DFT results

According to DFT-r2SCAN, Cs$_{3}$Bi (#225) has a density ρ of 4.91 g/cm3, a decomposition energy (negative if stable) of -95 meV per atom and an atomization energy per atom of 1.58 eV/atom. In the lab, Cs3Bi (Fm-3m) shows a density of 4.92 g/cm³ (β).
According to DFT-r2SCAN, Cu$_{2}$CoO$_{3}$ (#59) has a density ρ of 6.44 g/cm3, a decomposition energy (negative if stable) of 148 meV per atom and an atomization energy per atom of 4.35 eV/atom.
According to LAK, KMgAlP$_{2}$ (#66) has a density ρ of 2.12 g/cm3 and a decomposition energy (negative if stable) of -13 meV per atom.
At the DFT-r2SCAN level, KOs(PO$_{4}$)$_{2}$ (#12) shows a density ρ of 4.13 g/cm3 and an atomization energy per atom of 5.21 eV/atom.
According to r²SCAN+rVV10, TlHg$_{2}$Br$_{5}$ (#11) has a density ρ of 6.61 g/cm3, a decomposition energy (negative if stable) of 25 meV per atom and an atomization energy per atom of 2.04 eV/atom.
At the r²SCAN+rVV10 level, PbBeO$_{2}$ (#20) shows a density ρ of 7.67 g/cm3 and an atomization energy per atom of 5.06 eV/atom.
At the DFT-PBE level, RbSrVO$_{4}$ (#63) shows a density ρ of 3.86 g/cm3, a decomposition energy (negative if stable) of -20 meV per atom and an atomization energy per atom of 5.50 eV/atom.
According to DFT-r2SCAN, Ag$_{3}$Sb (#139) has a density ρ of 9.49 g/cm3, an atomization energy per atom of 2.73 eV/atom and a total DOS at the Fermi energy of 0.329 per eV per atom. Measurements on Ag3Sb (dyscrasite) find a density of 9.74 g/cm³.
According to DFT-PBE, Ce$_{3}$NbP$_{5}$ (#193) has a density ρ of 6.32 g/cm3, a decomposition energy (negative if stable) of 25 meV per atom, an atomization energy per atom of 5.40 eV/atom and a total DOS at the Fermi energy of 1.39 per eV per atom.
According to r²SCAN+D4, (SCl$_{3}$)(SO$_{3}$Cl) (#147) has a density ρ of 1.91 g/cm3 and a decomposition energy (negative if stable) of 136 meV per atom.
At the DFT-r2SCAN level, CuMnSbSe4 (P222) shows a density ρ of 5.11 g/cm3, a decomposition energy (negative if stable) of 101 meV per atom, an atomization energy per atom of 3.18 eV/atom and a total DOS at the Fermi energy of 0.07 per eV per atom.
At the rev-vdW-DF2 level, Sb$_{2}$TeSe$_{2}$ (#160) shows a density ρ of 6.09 g/cm3 and a decomposition energy (negative if stable) of -4 meV per atom.
At the DFT-r2SCAN level, RbPaF$_{6}$ (#163) shows a density ρ of 4.07 g/cm3, a decomposition energy (negative if stable) of 33 meV per atom and an atomization energy per atom of 5.38 eV/atom.
At the DFT-r2SCAN level, Y$_{5}$Pt$_{3}$Hg$_{2}$Pb$_{5}$ (#119) shows a density ρ of 10.39 g/cm3, a decomposition energy (negative if stable) of -12 meV per atom, an atomization energy per atom of 4.34 eV/atom and a total DOS at the Fermi energy of 0.28 per eV per atom.
According to DFT-PBE, MgAgAs-type ScAuSn has a density ρ of 8.67 g/cm3 and an atomization energy per atom of 4.22 eV/atom.
According to r²SCAN+rVV10, TiTaTe$_{4}$ (#164) has a density ρ of 7.49 g/cm3, a decomposition energy (negative if stable) of 19 meV per atom, an atomization energy per atom of 4.49 eV/atom and a total DOS at the Fermi energy of 0.60 per eV per atom.
At the DFT-r2SCAN level, CaV$_{4}$O$_{5}$ (#87) shows a density ρ of 5.11 g/cm3, a decomposition energy (negative if stable) of 65 meV per atom and an atomization energy per atom of 5.89 eV/atom.
At the DFT-r2SCAN level, Sr3Zr2O7 (Cmc21) shows a density ρ of 5.21 g/cm3 and an atomization energy per atom of 6.54 eV/atom.
According to DFT-r2SCAN, LiYSb (#194) has a density ρ of 5.35 g/cm3, a decomposition energy (negative if stable) of 32 meV per atom, an atomization energy per atom of 3.71 eV/atom and a total DOS at the Fermi energy of 0.51 per eV per atom.
According to DFT-r2SCAN, Zr$_{2}$CuZn$_{3}$ (#191) has a density ρ of 7.34 g/cm3, a decomposition energy (negative if stable) of 45 meV per atom, an atomization energy per atom of 3.56 eV/atom and a total DOS at the Fermi energy of 0.65 per eV per atom.
At the r²SCAN+rVV10 level, Hg$_{3}$S$_{2}$ (#12) shows a density ρ of 8.78 g/cm3 and an atomization energy per atom of 1.81 eV/atom.
At the DFT-r2SCAN level, CsBeAuS2 (Cmme) shows a density ρ of 5.49 g/cm3, a decomposition energy (negative if stable) of 22 meV per atom and an atomization energy per atom of 3.78 eV/atom.
According to DFT-PBE, CaHfGeO$_{5}$ (#15) has a density ρ of 5.61 g/cm3, a decomposition energy (negative if stable) of -6 meV per atom and an atomization energy per atom of 6.21 eV/atom.
According to r²SCAN+rVV10, LuAuSe2 (C2/m) has a density ρ of 7.86 g/cm3 and an atomization energy per atom of 4.66 eV/atom.
According to DFT-r2SCAN, ZrSiSb (#62) has a density ρ of 6.48 g/cm3, a decomposition energy (negative if stable) of 59 meV per atom, an atomization energy per atom of 4.90 eV/atom and a total DOS at the Fermi energy of 0.37 per eV per atom.
At the DFT-r2SCAN level, Ca1 F6 Si1 (Cmc21) shows a density ρ of 3.18 g/cm3, a decomposition energy (negative if stable) of 36 meV per atom and an atomization energy per atom of 5.24 eV/atom. Measurements on Ca1 F6 Si1 (phase not stated) find a density of 2.66 g/cm³ (291 K).
According to r²SCAN+rVV10, Na$_{2}$CaCl$_{4}$ (#91) (spin-paired calculation) has a density ρ of 2.02 g/cm3 and an atomization energy per atom of 3.79 eV/atom.
According to DFT-r2SCAN, SiO$_{2}$ (#122) has a density ρ of 2.23 g/cm3, a decomposition energy (negative if stable) of 6 meV per atom and an atomization energy per atom of 6.47 eV/atom. In experiments on SiO2 (amorphous, fused quartz glass), the density is 2.2 g/cm³ (293 K). In experiments on SiO2 (phase not stated), the cohesive energy is 445.8 kcal/mol, or 6.444 eV per atom (atomization energy per formula unit).
At the DFT-r2SCAN level, ScPtSi (I41md) shows a density ρ of 8.22 g/cm3, an atomization energy per atom of 5.90 eV/atom and a total DOS at the Fermi energy of 0.557 per eV per atom.
According to DFT-r2SCAN, MgAuPb (#216) has a density ρ of 9.87 g/cm3, a decomposition energy (negative if stable) of 59 meV per atom, an atomization energy per atom of 3.00 eV/atom and a total DOS at the Fermi energy of 0.32 per eV per atom.
According to DFT-r2SCAN, Cs3TaSe4 (I-43m) (no spin) has a density ρ of 4.48 g/cm3 and an atomization energy per atom of 3.87 eV/atom.
According to DFT-r2SCAN, Sr$_{2}$ZnN$_{2}$ (#139) has a density ρ of 4.70 g/cm3, a decomposition energy (negative if stable) of -146 meV per atom and an atomization energy per atom of 3.65 eV/atom.